DFT results

- IrAg2Zn8 (Immm, No. 71), point defect Pt_Ag, 1 in 8: r²SCAN N(E) within ~0.4 eV of EF 0.252 states/eV per atom